Q: What does r2SCAN+rVV10 give for Dy-doped polar orthorhombic Hf0.5Zr0.5O2 (Pca2₁) with Dy on 12.5% of cation sites and charge-compensating vacancies on 3.12% of O sites (stress-free, one quasi-random Hf14Zr14Dy4O62 cell)?
A: The mean qB(Dy) is 2.20 e, the mean qB(Hf) is 2.72 e, the mean qB(Zr) is 2.68 e and the mean qB(O) is -1.36 e.